Computed values

ωB97M-V//ωB97X-D3(BJ) predicts that the gas-phase dissociation VCl3(NHMe) → VCl3 + NHMe (remark: not checked against measurements) has a bond dissociation energy D_0 of 2.66 eV.
r2SCAN+rVV10 gives AsH<sub>3</sub>/Ge(100)-(2×1)-Cl (one Cl bonded to each dimer atom) (coverage 0.78 per nm², intact) an adsorption-induced deformation energy of the surface of 0.00 eV, an energy cost of distorting the adsorbate from its free geometry to its adsorbed geometry of 0.00 eV, an interaction energy of the deformed adsorbate and surface of -0.16 eV, a dispersion component of the adsorption energy from the nonlocal correlation functional of -0.10 eV, an adsorption ΔZPE of 0.02 eV and a maximum harmonic frequency of the adsorbate of 2212 cm-1.
r2SCAN+rVV10 predicts that the reaction Si-H + H2 → Si-H + H2 of one molecule with one Si-H bond in amorphous SiC:H dielectric whose H atomic fraction is 42% (represented by Si<sub>40</sub>C<sub>44</sub>H<sub>60</sub>) (at one 1.5 Å bond picked for a low product, with the attacked Si bonded to 1 H and 3 C, and the leaving H to 1 Si, with the molecule beside it, before it reacts) (remark: the glass is a bond-switching model) has a separation between the Si under attack and the departing H of 1.50 Å, a r(Si_attacked–H_mol) for the molecule's attacking atom of 3.56 Å, a distance between the attacking H of the molecule and the transferred H of 0.75 Å and a leaving-H to transferred-H distance of 2.40 Å.
rev-vdW-DF2 gives the elementary step CH<sub>2</sub>NC(CH<sub>3</sub>)NC* + * → CHNC(CH<sub>3</sub>)NC* + H* on Ni(111) (remark: not checked against measurements) a ΔE<sub>r</sub> (each adsorbed species calculated separately) of -0.18 eV.
r2SCAN+rVV10 gives initially bare a-InGaZnO<sub>4</sub> with 6.0 HBr adsorbed per nm² (1.16 nm² cell) (remark: a rebuilt layer, which a real surface needn't reach; one patch of a glass that a learned potential made) a ⟨q<sub>Bader</sub>⟩ before modification, surface O sites taking up 1 added H of -1.25 e, a ⟨q<sub>Bader</sub>⟩ after modification, surface O coordinated by 1 added H of -1.28 e, a mean length of the intact back bonds to Ga, In, Zn before the modification (surface O bonded to 1 H of the added atoms) of 1.881 Å and a mean length of the intact back bonds to Ga, In, Zn after the modification (surface O bonded to 1 H of the added atoms) of 1.959 Å.
PBE0-D3(BJ)/SMD//B3LYP-D4 gives Si-Ge bond breaking by H2O, with assistance from NH<sub>3</sub>, in the water-solvated SiH<sub>2</sub>(GeH<sub>3</sub>)-GeH<sub>3</sub> cluster model of SiGe (3 further explicit waters, etchant at 1 mol/L, direct path with no adduct) (remark: this method missed its lab check; the change with temperature is unreliable; ωB97M-V's barriers for Ge and SiGe are far above those from measured etch rates) a log10 of the per-bond transition state theory rate in s⁻¹ at 80 °C in 1 M etchant of 0.6.
scalar-relativistic r2SCAN predicts that the magnesium–krypton neutral-atom pair in isolation (lowest electronic state found, classical scattering by the repulsive part of the potential, Mg striking Kr at rest, by laboratory energy) (remark: not checked against measurements) has an elastic stopping cross section at 129 eV of 162 eV Å², an elastic stopping cross section at 387 eV of 263 eV Å², an elastic stopping cross section at 1290 eV of 430 eV Å² and an elastic stopping cross section at 3870 eV of 584 eV Å².
rev-vdW-DF2 predicts that pseudomorphic Ni on Rh(110) (remark: the same calculation in r2SCAN+rVV10 missed its lab check on wetting) has an energy cost per film atom of growing monolayer 1 from strain-free bulk metal (negative when wetting is favoured) of -0.10 eV, an energy per atom to add ML 2, referenced to strain-free bulk metal of 0.21 eV, a change in surface energy on adding the first monolayer, relative to the bulk metal of -0.16 J/m² and a burial energy per atom of the first monolayer, below the substrate's top layer of 0.31 eV.
HSE06+D3(BJ)//r2SCAN+rVV10 gives the Al_4 cluster on a 1T-PtSe<sub>2</sub> monolayer (unreacted with the surface) (remark: the same calculation in r2SCAN+rVV10 missed its lab check; rests on an intact structure that is metastable against reacting with the surface; the flat form isn't level) an energy of the heaped or upright form less the flat-lying form of 0.13 eV.
r2SCAN+rVV10 predicts that hexafluorobutadiene adsorbed on Ru(0001), with a quarter layer of O in hcp hollows (2×2) (coverage 0.99 per nm², reacted: split into F (on Ru) and C4F5 (on O and Ru), 1 C-F bond opened) (remark: not checked against measurements; other products may be lower) has a reactive adsorption energy E<sub>ads</sub> vs. gas-phase adsorbate (more negative = stronger binding) of -3.12 eV.
ωB97M-V//r2SCAN+rVV10 with a CCSD(T) cluster correction predicts that the etch step (*N)2(*NH)Si(NH2) + HBr(g) → (*N)2(*NH)SiBr + NH3(g) (HBr replacing NH2) on β-Si3N4(0001) with 6.0 NH2 and 6.0 NH per nm² (1.50 nm² cell) (remark: r2SCAN+rVV10 missed its lab check on barriers; a higher saddle may lie on the way; the saddle covers only a later part of the step) has an energy barrier from the start of the reaction path of 1.95 eV and an E<sub>TS</sub> relative to the separated reactants of 0.94 eV.
ωB97M-V/SMD//B3LYP-D4 predicts that the aqueous cleavage of the Ge-O bond of GeCl2(OH)-OGeH3 (a cluster model of GeO2) by OH⁻ (3 further explicit waters, etchant at 1 mol/L, associative path) (remark: this method missed its lab check; the change with temperature is unreliable) has a Gibbs free energy barrier at 80 °C (largest rise from the reactants or any preceding minimum) of 59.5 kJ/mol and a log10 of the per-bond transition state theory rate in s⁻¹ at 80 °C in 1 M etchant of 4.1.
r2SCAN+rVV10 predicts that bare Mo(100) following sulfur adsorption, 15.2 × 10¹⁴ cm⁻² S added (0.79 nm² cell) (remark: a rebuilt layer, which a real surface needn't reach; r2SCAN+rVV10's magnetism here may be an artefact) has a Bader charge averaged over added sulfur atoms that each bind 7 Mo and sit over 0.6 Å below one or more of those of -1.16 e and a ⟨d(S–Mo)⟩ for added S with 7-fold Mo coordination and at least one bonded Mo more than 0.6 Å above it of 2.429 Å.
rev-vdW-DF2//r2SCAN+rVV10 predicts that the reaction La(NMe2)* + F* + HNMe2(g) → La(NMe2)2* + HF(g) at a top La atom (originally bonded to 9 F) on LaF3(0001) (1.33 nm² cell) (remark: not checked against measurements; a state may be metastable) has a reaction energy ΔE for taking up the ligand of 1.71 eV.
r2SCAN-D4//ωB97X-D3(BJ) gives the gas-phase abstraction RuCl2(CO)3 + H → RuCl(CO)3 + HCl (remark: the same calculation in ωB97M-V missed its lab check on activation energies) an enthalpic barrier at 298 K from infinitely separated reactants along the doublet reaction path of -96.5 kJ/mol.
r2SCAN+rVV10 gives the reaction Ti-O + HF → Ti-F + H-O of one molecule with one Ti-O bond in TiO<sub>2</sub> with an amorphous structure (at one 2.17 Å bond picked as typical, with the attacked Ti bonded to 6 O, and the leaving O to 3 Ti at angles of 102° and 112° to the bond, before the molecule comes) (remark: a learned potential made the glass) a Bader charge on the attacked Ti atom of 2.33 e and an atoms-in-molecules (AIM) net charge of the leaving oxygen of -1.22 e.
HSE06 on r2SCAN+rVV10 geometries gives wurtzite AlN with 25% Mg and 25% Ti on the cation sublattice (stress-free, one quasi-random Al24Mg12Ti12N48 cell, uniform polarization reversal through the layered hexagonal structure) a calculated band gap (at the transition state) of 2.1 eV.
transition-state theory on HSE06-D3(BJ)//r2SCAN+rVV10 gives the reaction C5H13O2Si* + H2 → C5H14O2Si + H* at a full inhibitor layer of trimethoxy(propyl)silane (bound by Si(nPr)(OMe)3 + H* → SiC5H13O2* + CH4O; 1.6 per nm²) on amorphous Ta2O5 with 4.7 OH per nm² (1.27 nm² cell, gas at 10 Pa) (remark: r2SCAN+rVV10 missed its lab check on layers' densities and losses; one patch of a glass that a learned potential made; the slab has a lower form) an Arrhenius activation energy E<sub>a</sub> with the adsorbed state as initial state, T = 250 °C of 2.32 eV, a log10 of the rate constant from the adsorbed state in s⁻¹ at 250 °C of -11.1, a log10 of the backward rate constant (s⁻¹) at 250 °C of 3.2, an activation energy from the local Arrhenius slope for gaseous product desorption at 250 °C of 1.26 eV, a log10[k<sub>des</sub>(product) (s⁻¹)] at 250 °C of 7.0 and a log10 of the reaction probability at 250 °C of -24.6.
ωB97M-V/SMD//B3LYP-D4 with no outer waters gives [RuI(H<sub>2</sub>O)<sub>5</sub>]2+ (solvent: water) (octahedral, doublet) a Wiberg bond order of the Ru–I bond of 0.77, a minimum Ru–water Wiberg bond order of 0.28 and a max. WBI(Ru–OH2) of 0.40.
HSE06-D3(BJ)//r2SCAN+rVV10 predicts that W(CO)6 adsorbed on a full inhibitor layer of aniline (bound by aniline + OH* → C6H6N* + H2O; 4.5 per nm²), less one molecule per cell, on a-Al<sub>2</sub>O<sub>3</sub> slab with 7.2 surface OH per nm² (1.11 nm² cell) (remark: not checked against measurements; one patch of a glass that a learned potential made; the slab has a lower form) has an adsorption energy of the intact molecule, negative when bound of -0.60 eV.
HISS predicts that interstitial fluorine in amorphous indium gallium zinc oxide (In:Ga:Zn = 2:2:1) (at a site where it rests at charge -1 as a fluoride ion, with F bonded to Zn at 1.99 Å, In at 2.20 Å, In at 2.41 Å, Fermi level at the conduction band minimum, against ½F2) (remark: a learned potential made the glass; not checked against measurements; one site in one model) has a ΔE<sub>f</sub> (charge -1) of -3.55 eV.
scalar-relativistic Hartree-Fock predicts that the oxygen–manganese neutral-atom pair in isolation (lowest electronic state found, relative to the separate atoms) (remark: not checked against measurements) has an E<sub>int</sub> at R = 0.9 Å of 42.00 eV, an E<sub>int</sub> at R = 1 Å of 26.47 eV, an E<sub>int</sub> at R = 1.1 Å of 16.12 eV, an E<sub>int</sub> at R = 1.2 Å of 9.172 eV, an E<sub>int</sub> at R = 1.3 Å of 4.831 eV and an E<sub>int</sub> at R = 1.4 Å of 2.201 eV.
scalar-relativistic r2SCAN gives an isolated pair of neutral Fe and Zr atoms (lowest electronic state found, spin-unrestricted) (remark: spin-contaminated, so the true ground state's may differ) a net unpaired electron count at an internuclear distance of 1.2 Å of 0.00, a net unpaired electron count at an internuclear distance of 1.3 Å of 0.00, a net unpaired electron count at an internuclear distance of 1.4 Å of 0.00, a net unpaired electron count at an internuclear distance of 1.5 Å of 0.00 and a net unpaired electron count at an internuclear distance of 1.8 Å of 0.00.
PBEsol (partly with r2SCAN force constants) + T-matrix and Boltzmann transport gives Cl at a substitutional site (ClC) in C [#227] (charge +1, no free-carrier scattering, 1e20 defects/cm³, 300 K, relaxation-time approximation) (remark: the same calculation in r2SCAN missed its lab check on dopants that give free carriers; from a small supercell, whose images affect the defect strongly; the force constants are rough) a ν at 50% cumulative κ<sub>L</sub> of 4.7 THz and a phonon mean free path Λ corresponding to a normalized cumulative thermal conductivity of 50% of 1500 nm.
scalar-relativistic r2SCAN gives the rubidium–rhodium neutral-atom pair in isolation (lowest electronic state found, spin-unrestricted) a ⟨S²⟩ value at R = 1.3 Å of 0.00, a ⟨S²⟩ value at R = 1.4 Å of 0.00, a ⟨S²⟩ value at R = 1.5 Å of 0.00, a ⟨S²⟩ value at R = 1.6 Å of 0.00, a ⟨S²⟩ value at R = 1.8 Å of 0.00 and a ⟨S²⟩ value at R = 2 Å of 0.00.
PBEsol ΔSCF on HSE06 geometries predicts that an O atom (bonded to 2 Si at 1.63 to 1.65 Å with an angle of 140°; 3.2 Å from the defect's centre; 2.3 Å into the amorphous SiO2 from the interface at the Ga face (0001) of GaN) at an O vacancy (charge 0; 4.4 Å into the amorphous SiO2 from the interface at the Ga face (0001) of GaN) in a stack of SiO<sub>2</sub> on the polar planes of GaN (remark: atoms' shifts narrowly missed their lab check; one small model of the interface) has an O 1s XPS peak shift toward higher binding energy from the average position inside the amorphous SiO<sub>2</sub> before the defect is introduced of -0.46 eV, an initial-state (IS) core-level shift ΔE<sub>IS</sub> of O 1s, with the mean binding energy inside the defect-free amorphous SiO<sub>2</sub> taken as zero of 0.06 eV and a final-state contribution to the O 1s core-level shift relative to the mean line inside defect-free amorphous SiO<sub>2</sub> of -0.52 eV.
r2SCAN+rVV10//rev-vdW-DF2 gives the CCHC(CHC)CHC* fragmentation step giving CCHCCHC* + CHC* on an Co(0001) slab (remark: not checked against measurements; its magnetic state may differ from rev-vdW-DF2's) a ΔE<sub>r</sub> (each adsorbed species calculated separately) of 0.23 eV.
LC-ωPBE-D3(BJ)/SMD//B3LYP-D4 predicts that the aqueous oxidation of the Si-Si bond of SiH(OH)-SiH2 in the ring SiH(OH)(SiH2)4 (a cluster model of amorphous silicon) by H2O2 (3 further explicit waters, etchant at 1 mol/L, multistep oxidation) (remark: this method missed its lab check) has a Gibbs free energy barrier at 25 °C (largest rise from the reactants or any preceding minimum) of 107.1 kJ/mol and a log10 of the per-bond transition state theory rate in s⁻¹ at 25 °C in 1 M etchant of -6.0.
RPA+rSE@PBEsol//r2SCAN+rVV10 gives EtOH adsorbed on a free monolayer of MoS2 (coverage 0.72 per nm², intact) (remark: not checked against measurements) an adsorption energy, defined as E(adsorbate/surface) − E(surface) − E(free adsorbate) of -0.30 eV.
r2SCAN+rVV10 predicts that the reaction O-Si(nPr)Cl2* + H2O → O-Si(nPr)Cl(OH)* + HCl (co-reactant's ligand exchange; following O-H* + Si(nPr)Cl3 → O-Si(nPr)Cl2* + HCl; the grafted Si is bonded to one O of the surface) on α-cristobalite SiO<sub>2</sub>(101) surface with a single-silanol density of 4.9 nm⁻² (1.63 nm² cell) (remark: not checked against measurements) has an adsorption energy prior to reaction, negative for binding of -0.61 eV, an E<sub>rxn</sub> (separated products vs. separated reactants) of -0.31 eV, an E(separated products, best site found) − E(separated reactants) of -0.37 eV, an energy of the adsorbed products relative to the separated reactants, before desorption of -0.81 eV and an energy of desorption of the gaseous product of 0.50 eV.
r2SCAN+rVV10 predicts that the band of the antisymmetric Si-H stretch of SiH3 bonded to Si (2 modes per cell) at the reacting site after the step SiH4(g) → SiH3* + H* (at the two atoms of one dimer (bare Si and bare Si)) on clean (2 × 1) Si(001) surface (2.4 nm² cell) (remark: the product may have lower forms) has an ω<sub>harm</sub> (intensity-weighted mean) of 2211 cm-1, a Morse-corrected vibrational frequency of 2134 cm-1 and a harmonic band position after H → D exchange of 1598 cm-1.
DD-PBE0 predicts that interstitial chlorine in amorphous indium gallium zinc oxide (In:Ga:Zn = 10:1:1) (at a site where it rests at charge -1 as a chloride ion, with Cl bonded to In at 2.68 Å, In at 2.75 Å, In at 2.82 Å, Fermi level at the conduction band minimum, against ½Cl2) (remark: a learned potential made the glass; not checked against measurements; one site in one model) has a ΔE<sub>f</sub> (charge -1) of -0.50 eV.